First-principles data

| formula | symmetry | system | method | remark | result |
|---|---|---|---|---|---|
| Mn$_{2}$FeCoC$_{4}$ | I$\bar{4}$ | - | DFT-LDA | - | density of states within about 0.2 eV of the Fermi level 0.515 states/eV per atom; spin polarisation near the Fermi level -79.02 %; largest spin moment on one atom 0.545 μB |
| Hf$_{2}$WSe$_{3}$Te$_{3}$ | P3m1 | - | HSE03 | - | density of states within about 0.2 eV of the Fermi level 0.178 states/eV per atom |
| SrCuO$_{2}$ | Cmcm | -3.6% axial strain along [001] at fixed cross-section | WC | - | density of states within about 0.2 eV of the Fermi level 0.169 states/eV per atom; energy relative to the unstrained cell 15.19 meV/atom; uniaxial stress, positive in tension -10.13 GPa |
| Ta$_{4}$V$_{5}$ | P$\bar{3}$m1 | - | HSE | doubtful: it relaxed to a cell whose proportions differ from the given one's by over 8% | density of states within about 0.2 eV of the Fermi level 0.996 states/eV per atom; shear modulus (Hill average) 44.60 GPa; Young's modulus (Hill average) 124.5 GPa; elastic constant C11 267.9 GPa; elastic constant C12 155.3 GPa; elastic constant C13 162.7 GPa |
| MnPtNi$_{2}$ | P4/mmm | - | HSE03 | - | density of states within about 0.2 eV of the Fermi level 0.296 states/eV per atom; spin polarisation near the Fermi level -40.22 %; largest spin moment on one atom 4.032 μB |
| ZrTaGa$_{4}$ | P6/mmm | fixed ZrScGa$_{4}$ cell | HSE | - | density of states within about 0.2 eV of the Fermi level 0.509 states/eV per atom |
| W2SnS6 | P3m1 | - | rSCAN | - | density of states within about 0.2 eV of the Fermi level 0.044 states/eV per atom |
| CrPt5 | P4/mmm | +1% biaxial strain in the (001) plane, other dimensions held | DFT-LDA | - | density of states within about 0.2 eV of the Fermi level 1.327 states/eV per atom |
| In$_{4}$GeO$_{3}$ | I4/mmm | - | MS-PBEl | - | density of states within about 0.2 eV of the Fermi level 0.307 states/eV per atom |
| CaAg2 | Imma | +2% biaxial strain in the (001) plane, other dimensions held | r²SCAN | - | density of states within about 0.2 eV of the Fermi level 0.376 states/eV per atom; energy relative to the unstrained cell 6.089 meV/atom; mean in-plane stress, positive in tension 2.061 GPa |
| GeWSSe3 | Pm | on the lattice of SnWSSe3 | DFT-LDA | - | density of states within about 0.2 eV of the Fermi level 0.214 states/eV per atom |
| HfZrTiRuN4 | P2/m | - | r²SCAN | - | density of states within about 0.2 eV of the Fermi level 0.644 states/eV per atom |
| Mn$_{2}$Pt$_{3}$Ni$_{5}$ | P4/mmm | - | r²SCAN | - | density of states within about 0.2 eV of the Fermi level 0.714 states/eV per atom; spin polarisation near the Fermi level -48.42 %; largest spin moment on one atom 3.671 μB |
| RuPtCuAl | F$\bar{4}$3m | - | WC | doubtful: the average over energy may be far from the value at the Fermi level itself, and can even change the other way | density of states within about 0.2 eV of the Fermi level 1.321 states/eV per atom |
| Pd$_{5}$Ag$_{2}$Te | I4mm | - | mBEEF | - | density of states within about 0.2 eV of the Fermi level 0.435 states/eV per atom |
| In$_{2}$AgAu$_{3}$Sn$_{3}$ | P3m1 | - | r2SCAN+rVV10 | doubtful | density of states within about 0.2 eV of the Fermi level 0.279 states/eV per atom |
| Cr$_{2}$Co$_{3}$Sn$_{2}$ | R3m | +2% equibiaxial strain in (0001), other strain components zero | GGA-PBEsol | - | density of states within about 0.2 eV of the Fermi level 1.115 states/eV per atom; spin polarisation near the Fermi level 86.63 %; largest spin moment on one atom 2.572 μB; energy relative to the unstrained cell 13.09 meV/atom; mean in-plane stress, positive in tension 7.189 GPa |
| LaCuAuGe$_{2}$ | I$\bar{4}$m2 | - | PBEsol+D3(BJ) | - | density of states within about 0.2 eV of the Fermi level 0.253 states/eV per atom |
| Ni$_{3}$Mg | I4/mmm | fixed Pd$_{3}$Mg cell | TM | doubtful: the average over energy may be far from the value at the Fermi level itself, and can even change the other way | density of states within about 0.2 eV of the Fermi level 1.176 states/eV per atom |
| Ta3Ti2W3 | Immm | +1.6% uniaxial strain along [001], other dimensions held | OFR2 | - | density of states within about 0.2 eV of the Fermi level 1.043 states/eV per atom |
| Fe$_{3}$Ni | Immm | pressure: 2 GPa | GGA-PBEsol | doubtful | density of states within about 0.2 eV of the Fermi level 1.002 states/eV per atom |
| TiMo$_{5}$ | P$\bar{3}$m1 | - | MS2 | - | density of states within about 0.2 eV of the Fermi level 0.525 states/eV per atom |
| Sn6SiGe3 | Imm2 | - | HSE12 | - | density of states within about 0.2 eV of the Fermi level 0.020 states/eV per atom |
| Sn$_{2}$TiTe$_{2}$Se$_{4}$ | C2/m | -2% equibiaxial strain in (001) | SG4 | - | density of states within about 0.2 eV of the Fermi level 0.584 states/eV per atom |
| MnPtCu$_{2}$ | P4/mmm | pressure: 2.5 GPa | DFT-LDA | - | density of states within about 0.2 eV of the Fermi level 0.464 states/eV per atom; mean Fermi velocity 4.197 10⁵ m/s; spin polarisation near the Fermi level -32.03 %; largest spin moment on one atom 3.685 μB; magnetocrystalline anisotropy (positive for an easy axis) -0.304 meV/atom; magnetocrystalline anisotropy per volume (positive for an easy axis) -3.964 MJ/m³ |
| MnFe$_{2}$Al$_{3}$ | Cmmm | - | GGA-PBEsol | - | density of states within about 0.2 eV of the Fermi level 0.887 states/eV per atom; spin polarisation near the Fermi level -67.81 %; largest spin moment on one atom 2.211 μB |
| Y$_{4}$CdAuZn$_{2}$ | Pmm2 | - | r²SCAN | - | density of states within about 0.2 eV of the Fermi level 0.720 states/eV per atom |
| Ce$_{2}$O$_{2}$S | P$\bar{3}$m1 | - | r²SCAN | - | density of states within about 0.2 eV of the Fermi level 1.014 states/eV per atom; spin polarisation near the Fermi level 98.74 %; largest spin moment on one atom 0.892 μB |
| Sc$_{2}$CoRh$_{3}$Sn$_{2}$ | Fmmm | uniaxial [100] strain of +3% | optB88-vdW | - | density of states within about 0.2 eV of the Fermi level 0.535 states/eV per atom |
| LaB$_{4}$C$_{4}$ | P$\bar{6}$m2 | -1.2% equibiaxial strain in (0001) | GGA-PBEsol | - | density of states within about 0.2 eV of the Fermi level 0.373 states/eV per atom; energy relative to the unstrained cell 6.757 meV/atom; mean in-plane stress, positive in tension -6.952 GPa |
| AuNbS$_{3}$ | P2$_{1}$/m | - | rev-vdW-DF2 | - | density of states within about 0.2 eV of the Fermi level 0.072 states/eV per atom |
| VMn$_{2}$Si | P4/mmm | +3% equibiaxial strain in (001) | WC | - | density of states within about 0.2 eV of the Fermi level 0.747 states/eV per atom; mean Fermi velocity 2.435 10⁵ m/s; spin polarisation near the Fermi level -61.06 %; largest spin moment on one atom 0.599 μB; magnetocrystalline anisotropy (positive for an easy axis) -0.023 meV/atom; magnetocrystalline anisotropy per volume (positive for an easy axis) -0.324 MJ/m³ |